low-density a-InGaZnO4 (ρ = 4.75 g/cm³), O atom (of a hydroxyl; neighbours Ga at 1.87 Å (which has 4 O), Ga at 1.90 Å (4 O); H at 1.000 Å; 1.0 Å from the defect) at interstitial H (charge +1; as a hydroxyl; nearest metals Ga at 2.5 Å, Ga at 2.5 Å, Zn at 2.6 Å, In at 2.9 Å and In at 3.2 Å) by r2SCAN (remark: not checked against measurements; a learned potential made the glass; the structure isn't a minimum in HSE06; without the cell's charged background, about 0.2 eV higher per unit of positive charge; with the core hole its sign may differ) → initial-state ΔBE(O 1s) vs. the O mean in the defect-free film 1.24 eV, initial-state oxygen 1s core-electron binding energy minus that of the same atom without the defect 1.07 eV